Compound & Case & Method & Remark & max. Ne depth relative to the highest host atom (positive below, negative above) [Å] & Closest-approach distance r$_{min}$ of the projectile to any hydrogen atom [Å] & Closest-approach distance r$_{min}$ of the projectile to any nitrogen atom [Å] & Closest-approach distance r$_{min}$ of the projectile to any silicon atom [Å] & Maximum recoil energy of any Si target atom [eV] & Maximum recoil energy of any N target atom [eV] \\
\hline
amorphous Si$_{3}$N$_{4}$ with NH$_{2}$ and NH (rearranged configuration) & one impact of a neutral 25 eV Ne atom, incident along the normal, aimed at a point 0.1 Å from the highest Si atom, on a line that passes 0.60 Å from H 0.7 Å above the top and 0.66 Å from N at the top, slab at 0 K & r2SCAN molecular dynamics & one trajectory, not a mean; a learned potential made the glass & 0.01 & 1.25 & 1.46 & 2.06 & 1.01 & 11.12 \\